Calculated properties

[DFT-r2SCAN] Cd2V2O7 (C2/m): B0 = 96 GPa